Simulation summary

## Ba$_{3}$Ca [P-6m2]
HSE06 results
remark: doubtful
Fermi velocity averaged over the Fermi surface: 2.049 10⁵ m/s

## HfZr3S8 [Pm]
rVV10 results
E$_{f}$: -1.7 eV per atom

## TiCo$_{2}$Al$_{2}$ [I4/mmm], at 2 GPa
EAM (force field) results
frequency of the lowest Γ-point optical mode (negative values denote imaginary frequencies): 111.4 cm-1

## CsCuCdTe2 [Cmme]
PET-OMat-S (machine-learned potential) results
frequency of the lowest Γ-point optical mode (negative values denote imaginary frequencies): -34.40 cm-1

## Ba2CaSe3 [P-3m1]
LMBJ results
effective mass of electrons: 0.49 m_0

## SrYZn$_{2}$Ga$_{2}$ [P-3m1]
PET-OMat-S (machine-learned potential) results
elastic constant C$_{44}$: 23.30 GPa
isotropic Poisson ratio (VRH): 0.206
isotropic aggregate V$_{P}$: 4.048 km s⁻¹
polycrystalline transverse sound velocity: 2.462 km s⁻¹
Debye temperature (elastic): 285.4 K

## Ga$_{4}$P$_{3}$Sb [P3m1]
WC results
E$_{f}$: -0.3 eV per atom

## HfMoSn$_{2}$S$_{8}$ [C2/m], +1.5% biaxial strain in the (010) plane
r2SCAN results
remark: without LO-TO splitting
highest-frequency Γ mode without LO–TO splitting: 336 cm-1

## BaLaCu$_{2}$As$_{2}$ [P-3m1]
r2SCAN results
electronic DOS in a window of about ±0.2 eV centered on the Fermi energy: 0.526 states/eV per atom
Drude plasma energy ħω_p averaged over directions: 2.342 eV
in-plane Drude plasma frequency: 2.827 eV
orientationally averaged ρλ figure of merit: 27.53 10⁻¹⁶ Ω m²
product of resistivity and electron mean free path in the ab plane: 19.22 10⁻¹⁶ Ω m²

## Ag3NbS4 [I-43m]
HSE06 results
calculated VBM–CBM gap: 1.9 eV

## Rb$_{3}$ClI$_{2}$ [P-3m1], on the lattice of Cs3ClI2
HSE06 results
calculated lowest direct band-gap energy E$_{dir}$: 4.495 eV

## PtNiSi$_{4}$ [R-3m]
r2SCAN results
E$_{f}$: -0.4 eV per atom